Computed values

MACE-MPA-0 (machine-learned potential) run on BaCaTi2O6 in Fm-3m finished: Voigt–Reuss–Hill shear modulus = 106.2 GPa, Hill Young's modulus EH = 266.0 GPa, elastic constant C11 = 308.0 GPa, elastic constant C12 = 114.2 GPa, elastic constant C44 = 112.9 GPa, Poisson's ratio (Hill) = 0.252
WC run on C2 Si1 Sn1 in P-4m2, +1.6% uniaxial strain along [100] finished: electron band mass = 0.30 mₑ
GLLB-SC run on yttrium scandate (YScO3) in P6_3/mmc, +1.6% uniaxial strain along [1-100], other dimensions held finished: electron band mass = 1.03 mₑ
MACE-MPA-0 (machine-learned potential) run on Cd3 Mn2 Te5 in R-3m, +1.5% uniaxial strain along [11-20] (remark: not the ground state) finished: strain energy = 0.877 meV atom⁻¹, uniaxial stress (+ tensile, − compressive) = 0.685 GPa